Crystal; Space group; Functional; Absorption cross section per particle volume (C_abs/V) for a small sphere immersed in water, 400 to 700 nm [μm²/μm³]; Absorption cross section per particle volume (C_abs/V) for a small sphere immersed in water, 700 to 1350 nm [μm²/μm³]
CaPtZn; P6̄2m, hexagonal; r²SCAN; 24; 4.8